formula	symmetry	case	method	weight loss as sulfur in the first decomposition step [%]
PdHf2S6	P-3m1, #164	species: S, start: crystal	r2SCAN+rVV10	4.9